Calculated properties

| compound | symmetry | method | formation energy [eV/atom] |
|---|---|---|---|
| CoFe2Ni | P4/mmm | MACE-MPA-0 (machine-learned potential) | 0.00 |